[HSE06@PBE] yttrium gallium aluminum nitride (YGaAl4N6) in Cm, no. 8, +1.5% (100) biaxial strain: calculated direct band gap = 4.059 eV